DFT results

## picotpaulite (TlFe$_{2}$S$_{3}$)
LAK results
DOS within ~0.4 eV of E$_{F}$: 0.599 states/eV per atom

## MoTaSSe$_{3}$ (P3m1), As-for-S substitution (As$_{S}$) (next to 3 Mo), 1 of 6 replaced
MS-PBEl results
DOS within ~0.4 eV of E$_{F}$: 0.454 states/eV per atom

## In$_{3}$Au$_{4}$MgSr$_{2}$ (C222), Pt-for-Au substitution (Pt$_{Au}$) (site 1 of 3), 1 of 12 replaced
mBEEF results
DOS within ~0.4 eV of E$_{F}$: 0.462 states/eV per atom

## SbAs$_{3}$ (Fdd2)
HSE06+D3(BJ) results
DOS within ~0.4 eV of E$_{F}$: 0.077 states/eV per atom

## Al$_{2}$V$_{3}$Ti$_{5}$N$_{6}$ (P3m1)
HSE06 results
DOS within ~0.4 eV of E$_{F}$: 0.337 states/eV per atom

## NiCo$_{5}$Se$_{8}$ (I$\bar{4}$m2), neutral missing Co atom (V$_{Co}$) (6-fold site), 28-atom supercell
HSE06 results
remark: doubtful: the cells may be in different spin or electronic states, so their differences needn't come from the stated change
DOS within ~0.4 eV of E$_{F}$: 0.320 states/eV per atom

## SnGa$_{2}$La$_{2}$ (P4/mbm)
HSE03 results
DOS within ~0.4 eV of E$_{F}$: 0.465 states/eV per atom

## HfZr3P4 (P3m1), neutral Zr vacancy (site 3 of 3), 32-atom cell
r²SCAN+SOC results
DOS within ~0.4 eV of E$_{F}$: 0.341 states/eV per atom

## SnPd$_{5}$ (Cmmm)
r2SCAN results
DOS within ~0.4 eV of E$_{F}$: 0.677 states/eV per atom

## Nb3WS8 (Cm), Sc substituting for Nb (site 3 of 3), 1 in 12
rVV10 results
DOS within ~0.4 eV of E$_{F}$: 0.508 states/eV per atom

## Cu$_{8}$CaAs$_{4}$ (I4/m)
r2SCAN results
DOS within ~0.4 eV of E$_{F}$: 0.302 states/eV per atom

## As$_{10}$Te$_{3}$ (R$\bar{3}$m)
MS-B86bl results
DOS within ~0.4 eV of E$_{F}$: 0.164 states/eV per atom

## L12 Al$_{3}$Ti, Pb-for-Ti substitution (Pb$_{Ti}$), doped with 25% lead
r2SCAN results
DOS within ~0.4 eV of E$_{F}$: 0.450 states/eV per atom

## InCu$_{5}$ (P$\bar{6}$2m), Pb-for-In substitution (Pb$_{In}$), 1 of 6 replaced
r²SCAN+SOC results
DOS within ~0.4 eV of E$_{F}$: 0.291 states/eV per atom

## Ru2Al3 (I4/mmm), Au substituting for Ru, 1 in 18
GAM results
DOS within ~0.4 eV of E$_{F}$: 0.296 states/eV per atom

## In3Se4 (R-3m), Ir substituting for In (6-fold site), 1 in 12
r²SCAN+D3(BJ) results
DOS within ~0.4 eV of E$_{F}$: 0.217 states/eV per atom